DFT results

[optB88-vdW on rev-vdW-DF2 geometries] bare Cu2O(111) surface, ordered monolayer of the alcohol C10H5F17O (R-OH → RO* + H*, R = 1H,1H,2H,2H-perfluorodecyl, H* on a surface anion) (remark: this kind of calculation missed its lab check; a non-stoichiometric surface may be more stable; at one density or more, protons moved, so the layer isn't quite the equation's product; at one density or more, includes a rearrangement of the surface; at one density or more, the reference surface relaxed to a lower form): most stable coverage by energy per molecule (among 1.61, 2.15 and 3.23) = 3.23 molecules/nm²
[rev-vdW-DF2] clean α-Al2O3(0001) surface, ordered monolayer of the sulfonic acid C10H5F17O3S (R-SO3H → RSO3* + H*, R = 1H,1H,2H,2H-perfluorodecyl, H* on a surface anion) (remark: this kind of calculation missed its lab check; at one density or more, a surface atom has sunk, which raises the work function, and another form may be as low): most stable coverage by energy per molecule (among 2.04, 2.56 and 3.41) = 2.04 molecules/nm²
[r2SCAN+rVV10 on rev-vdW-DF2 geometries] bare m-WO3(001) surface, ordered monolayer of the thiol C10H5F17S (R-SH → RS* + H*, R = 1H,1H,2H,2H-perfluorodecyl, H* on a surface anion) (remark: this kind of calculation missed its lab check; at one density or more, protons moved, so the layer isn't quite the equation's product): preferred areal density based on per-molecule energy (1.84 versus 3.69) = 1.84 molecules/nm²
[optB88-vdW on rev-vdW-DF2 geometries] pristine (101) face of TiO2 in the anatase structure, ordered monolayer of the alcohol C8H18O (R-OH → RO* + H*, R = octyl, H* on a surface anion) (remark: this kind of calculation missed its lab check; at one density or more, protons moved, so the layer isn't quite the equation's product): most stable coverage by energy per molecule (among 2.58, 3.45 and 5.17) = 5.17 molecules/nm²
[optB88-vdW on rev-vdW-DF2 geometries] bare Co(0001), ordered monolayer of the sulfonic acid C12H26O3S (R-SO3H → RSO3* + ½ H2, R = dodecyl) (remark: this kind of calculation missed its lab check): most stable coverage by energy per molecule (among 3.17, 3.81 and 4.76) = 4.76 molecules/nm²
[optB88-vdW on rev-vdW-DF2 geometries] clean silver (111) surface, ordered monolayer of the thiol C2H6S (R-SH → RS* + ½ H2, R = ethyl) (remark: this kind of calculation missed its lab check; without the metal adatoms that real thiolates bind): most stable coverage by energy per molecule (among 3.97, 4.63 and 5.56) = 4.63 molecules/nm²
[rev-vdW-DF2] clean copper (111) surface, ordered monolayer of the thiol C10H5F17S (R-SH → RS* + ½ H2, R = 1H,1H,2H,2H-perfluorodecyl) (remark: this kind of calculation missed its lab check; without the metal adatoms that real thiolates bind): most stable coverage by energy per molecule (among 2.6, 3.04 and 3.64) = 3.04 molecules/nm²
[optB88-vdW on rev-vdW-DF2 geometries] α-SiO2(0001) (quartz) bearing 9.7 geminal Si-OH groups per nm², ordered monolayer of the aminosilane C6H17NSi (O-H* + R-SiMe2(NMe2) → O-SiMe2R* + HNMe2, R = ethyl) (remark: this kind of calculation missed its lab check): most stable coverage by energy per molecule (among 1.95, 2.44 and 3.25) = 1.95 molecules/nm²
[optB88-vdW on rev-vdW-DF2 geometries] bare m-HfO2(-111) surface, ordered monolayer of the thiol C18H38S (R-SH → RS* + H*, R = octadecyl, H* on a surface anion) (remark: this kind of calculation missed its lab check; at one density or more, protons moved, so the layer isn't quite the equation's product): preferred areal density based on per-molecule energy (2.29 versus 4.58) = 2.29 molecules/nm²
[r2SCAN+rVV10 on rev-vdW-DF2 geometries] clean molybdenum (110) surface, ordered monolayer of the thiol C8H18S (R-SH → RS* + ½ H2, R = octyl) (remark: this kind of calculation missed its lab check): most stable coverage by energy per molecule (among 3.58, 4.09 and 4.77) = 3.58 molecules/nm²
[optB88-vdW on rev-vdW-DF2 geometries] bare TiN(100), ordered monolayer of the phosphonic acid C8H19O3P (R-PO(OH)2 → RPO3* + H2, R = octyl) (remark: this kind of calculation missed its lab check): most stable coverage by energy per molecule (among 3.2, 3.74 and 4.48) = 3.20 molecules/nm²
[optB88-vdW on rev-vdW-DF2 geometries] clean tantalum (110) surface, ordered monolayer of the phosphonic acid C12H27O3P (R-PO(OH)2 → RPO3H* + ½ H2, R = dodecyl) (remark: this kind of calculation missed its lab check): most stable coverage by energy per molecule (among 3.72, 4.35 and 5.21) = 4.35 molecules/nm²
[optB88-vdW on rev-vdW-DF2 geometries] clean gold (111) surface, ordered monolayer of the phosphonic acid C6H7O3P (R-PO(OH)2 → RPO3H* + ½ H2, R = phenyl) (remark: this kind of calculation missed its lab check; without the herringbone reconstruction): most stable coverage by energy per molecule (among 3.43, 3.92 and 4.58) = 4.58 molecules/nm²
[BEEF-vdW on rev-vdW-DF2 geometries] clean ruthenium (0001) surface, ordered monolayer of the carboxylic acid C7H6O2 (R-COOH → RCOO* + ½ H2, R = phenyl) (remark: this kind of calculation missed its lab check): most stable coverage by energy per molecule (among 3.17, 3.97 and 4.54) = 3.97 molecules/nm²
[optB88-vdW on rev-vdW-DF2 geometries] clean tungsten (110) surface, ordered monolayer of the phosphonic acid C12H24F3O3P (R-PO(OH)2 → RPO3H* + ½ H2, R = 12,12,12-trifluorododecyl) (remark: this kind of calculation missed its lab check): most stable coverage by energy per molecule (among 3.54, 4.04 and 4.72) = 4.72 molecules/nm²